DFT results

We ran DFT (PBEsol) on BaSrScSbO6 (Cm) (remark: doubtful: the cell and its end members may not have kept one structure) and found that its enthalpy of mixing ΔH_mix from the C2/m end members Sr2ScSbO6 and Ba2ScSbO6 is 10.75 meV per atom.